Computed values

A neutral Br vacancy defect (VBr) (site 1 of 3) in a sheet of Bi<sub>2</sub>In<sub>2</sub>As<sub>3</sub>Br<sub>3</sub> (simulation box of 20 atoms) was studied in DFT (LDA) (remark: doubtful), where its net spin moment of the cell equals 0.297 μB and its largest spin moment on one atom equals 0.042 μB.